{"formula": "Ge2PdZr2", "sg": "#127", "xc": "HSE06", "remark": "doubtful: the average over energy may be far from the value at the Fermi level itself, and can even change the other way", "density of states within about 0.2 eV of the Fermi level [states/eV per atom]": 0.352}
{"formula": "CoInIrSc", "sg": "#216", "case": "(110)-oriented surface, d_slab = 8.9 Å", "xc": "OFR2", "density of states within about 0.2 eV of the Fermi level [states/eV per atom]": 0.777}
{"formula": "FeNbRu2", "sg": "#123", "case": "(110)-oriented surface, d_slab = 4.4 Å", "xc": "LDA", "density of states within about 0.2 eV of the Fermi level [states/eV per atom]": 1.357, "spin polarisation near the Fermi level [%]": -0.07, "largest spin moment on one atom [μB]": 2.683}
{"formula": "AlCoRh2", "sg": "#225", "case": "(110)-oriented surface, d_slab = 6.3 Å", "xc": "PBEsol+SOC", "density of states within about 0.2 eV of the Fermi level [states/eV per atom]": 1.308, "largest spin moment on one atom [μB]": 2.052, "largest orbital moment on one atom, in size [μB]": 0.184}
{"formula": "Cu2MgSc", "sg": "#225", "case": "(110)-oriented surface, d_slab = 8.9 Å", "xc": "HSE06", "density of states within about 0.2 eV of the Fermi level [states/eV per atom]": 0.572}
{"formula": "AlLa2Pd6", "sg": "#164", "case": "(10-10)-oriented surface, d_slab = 14.9 Å", "xc": "PBEsol", "density of states within about 0.2 eV of the Fermi level [states/eV per atom]": 0.378}
{"formula": "Ir5Pt", "sg": "#123", "case": "(110)-oriented surface, d_slab = 7.7 Å", "xc": "MS-PBEl", "remark": "doubtful", "density of states within about 0.2 eV of the Fermi level [states/eV per atom]": 1.405}
{"formula": "C2HfTa", "sg": "#129", "case": "(001)-oriented surface, d_slab = 9.0 Å", "xc": "HSE03", "density of states within about 0.2 eV of the Fermi level [states/eV per atom]": 0.229}